First-principles data

a mean-field microkinetic model on rev-vdW-DF2 (worse than guessing on published processes) run on thermal atomic layer deposition of PtSi from platinum acetylacetonate, Pt(acac)2, and then SiH₃Cl on the Si-terminated PtSi(011) surface (lattice parameters b < a < c), doses: 10 Pa for 2 s then 100 Pa for 10 s, with 5 s purges, acac: acetylacetonate (remark: this model missed its lab check; the model has no sink for the precursor's carbon, so any that stays limits growth; saturation is unsure, as dense layers rebuild the surface; no growth of PtSi, with solid SiO2 favoured; that may be false, as this functional puts deposition too far uphill) finished: net GPC (Pt, 100 °C) = 0.00 atoms/nm², net GPC (Si, 100 °C) = 0.00 atoms/nm², net GPC (Pt, 300 °C) = 0.00 atoms/nm², net GPC (Si, 300 °C) = 0.00 atoms/nm², net GPC (Pt, 400 °C) = 0.00 atoms/nm², net GPC (Si, 400 °C) = 0.00 atoms/nm²